DFT results

We ran a learned potential on half-Heusler BiCuMg (pair: Cu Mg) and found that its cost of the cheapest exchange of two atoms by a learned potential is 1.86 eV and its height of the lowest other order in a small cell by a learned potential is 173 meV per atom.
We ran a learned potential on L12 ScAl3 [Pm-3m] and found that its cost of the cheapest exchange of two atoms by a learned potential is 2.71 eV and its height of the lowest other order in a small cell by a learned potential is 85 meV per atom.
When Ga₂Rh₂Sr [I4/mmm, tetragonal] (pair: Ga Rh) is calculated with a learned potential, the cost of the cheapest exchange of two atoms by a learned potential is 2.47 eV and the height of the lowest other order in a small cell by a learned potential is 124 meV per atom.
We ran a learned potential on WTa₆Ti [R3m, rhombohedral] (pair: Ta Ti) and found that its cost of the cheapest exchange of two atoms by a learned potential is -0.17 eV and its height of the lowest other order in a small cell by a learned potential is -12 meV per atom.
We ran a learned potential on Li2BeSi [R-3m] (pair: Be Si) and found that its cost of the cheapest exchange of two atoms by a learned potential is 1.25 eV and its height of the lowest other order in a small cell by a learned potential is -9 meV per atom.
We ran a learned potential on Sn₂FeZr₅ [I4/mcm, tetragonal] (pair: Fe Sn) and found that its cost of the cheapest exchange of two atoms by a learned potential is 0.57 eV and its height of the lowest other order in a small cell by a learned potential is 47 meV per atom.
We ran a learned potential on Sc3Ir3SnP2 [P-62m] (pair: P Sn) and found that its cost of the cheapest exchange of two atoms by a learned potential is 0.88 eV and its height of the lowest other order in a small cell by a learned potential is 81 meV per atom.